Calculated properties

Formula & Symmetry & Case & Method & Remark & Result \\
\hline
La$_{12}$GaSi$_5$ & Immm, #71 & - & r2SCAN+rVV10 & - & shear modulus μ 21 GPa; elastic modulus 55 GPa \\
AuAlTe$_2$ & I-42d, #122 & - & HSE06+D3 & - & net magnetization 0.00 Bohr magnetons per atom \\
Cs3YI6 & P21/c & - & PBEsol, at the ground state's structure & - & estimated energy of the trivalent cerium 5d state below the bottom of the conduction band 1.01 eV \\
MgUO2Cl4 & C2/m & - & DFT-HSE06 & - & calculated bandgap 3.71 eV \\
Ba2MgMoO6 & Fm-3m & - & DFT-r2SCAN & - & net magnetization 0.00 Bohr magnetons per atom \\
MgBe3O4 & I-42m & - & a fit to the RPA's screening (on r2SCAN's bands) & - & range-separation parameter 1.49 Å⁻¹ \\
BiAs & R3c & - & r2SCAN+rVV10 & - & volume 30.0 Å³ per atom \\
antiperovskite Sr3SnO & Pm-3m & - & the study of doping limits (r2SCAN+rVV10, against HSE06's band edges) & - & n-type doping limit (E$_{CBM}$ − E$_F$) -0.63 eV; p-type doping limit above the VBM -1.27 eV \\
Be$_2$PN$_3$ & Cmc2$_1$, #36 & - & DFT-r2SCAN & - & shear modulus μ 195 GPa; elastic modulus 456 GPa \\
Zn$_{20}$BeS$_{20}$ & P1, #1 & - & r2SCANh & - & enthalpy of formation -0.96 eV/atom \\
SrPdF$_4$ & I4/mcm, #140 & (110) facet & DFT-r2SCAN & - & E$_{surf}$ 0.63 J/m^2 \\
SrCaSiO$_4$ & P2$_1$/c, #14 & - & r2SCAN+rVV10 & - & shear modulus μ 45 GPa; elastic modulus 117 GPa \\
Co2As2O5 & C2 & - & r2SCAN+U & - & calculated density 3.52 g cm⁻³; formation energy with respect to competing phases 70 meV/atom \\
Ti20Mo4N23 & P4/mmm & - & DFT-r2SCAN & - & net magnetization 0.00 Bohr magnetons per atom \\
IrPO$_4$ & Cmcm, #63 & (001) facet & DFT-r2SCAN & may be polar & E$_{surf}$ 1.45 J/m^2 \\
CsSc12Zr8B4S18 & Pmm2 & - & r2SCAN+rVV10 & - & enthalpy of formation -1.86 eV/atom \\